NaAgTlAlS4 (space group I-4), on the lattice of CuAgTlAlS4; r2SCAN meta-GGA; calculated lowest direct bandgap 1.876 eV
Ta5VSi4 (space group P4/m); DFT (PBEsol); electronic density of states near the Fermi level (within about 0.2 eV) 0.662 states/eV per atom
M-type LuTaO4 (space group C2/c), +2% biaxial strain in the (100) plane; MGGAC; calculated electronic band gap 4.8 eV
SrCaPb (space group #62), +2.4% shear, axes [010] and [001]; DFT (PBEsol) (remark: doubtful: the gap is so narrow that the bands may be inverted); electron band mass 0.15 m_0
Ti$_7$AlN$_2$ (space group #225); BEEF-vdW; enthalpy of formation -0.8 eV atom⁻¹
CoNi2Rh3Al6 (space group Pm); MACE-MPA-0 (machine-learned potential); enthalpy of formation -0.9 eV atom⁻¹
Rb$_2$IrBr$_5$ (space group #123), lattice parameters set to Cs$_2$IrBr$_5$ values; DFT-LDA; electronic density of states near the Fermi level (within about 0.2 eV) 0.724 states/eV per atom
Nb3Pd4Si4 (space group Immm); MS-PBEl; mean atomic volume 15 Å³/atom
Cd$_3$ZnSTe$_3$ (space group #160); EV93; strong-absorption onset (α = 10 μm⁻¹) 2.596 eV; reflectance at 589 nm 24.65 %; optical constant n at 589 nm 2.956; extinction coefficient at 589 nm 0.207; optical constant n at 193 nm 1.744; extinction coefficient at 193 nm 2.172
Mg$_2$Al$_2$MnS$_6$ (space group #12); r2SCAN meta-GGA; mean atomic volume 18 Å³/atom
Zr3NbAl2C2 (space group P3m1); HSE06 hybrid DFT; mean atomic volume 16 Å³/atom
Sr8AgN4 (space group R-3m); PET-OMAD-S (machine-learned potential) (remark: without LO-TO splitting); highest-frequency Γ mode without LO–TO splitting 383 cm⁻¹